Simulation summary

Q: What does dielectric-dependent r2SCAN hybrid on r2SCAN geometries give for substitutional C on the In site at the In-core 30° Shockley partial in InP (#216) (Burgers vector 1/6⟨112⟩, line along ⟨110⟩, glide plane (111), core structure: glide set, with its core atoms paired along the line, one defect per 16.7 Å of line) (remark: the same calculation in r2SCAN missed its lab check in Si; includes the potential of a charged line, which depends on the cell)?
A: The E_b to the dislocation (q = +1, E_b > 0 attractive) is 1.73 eV.

Task: estimate the dielectric-dependent r2SCAN hybrid on r2SCAN geometries result for substitutional Ta on the Si site at the Si-core 90° Shockley partial in the basal plane of SiC (#186) (4H polytype, Burgers vector 1/3⟨1-100⟩, line along ⟨11-20⟩, glide plane (0001), core structure: glide set, with the single-period reconstruction, one defect per 12.3 Å of line) (remark: the same calculation in r2SCAN missed its lab check in Si).
Answer: E_b to the dislocation (q = +1, E_b > 0 attractive) 0.85 eV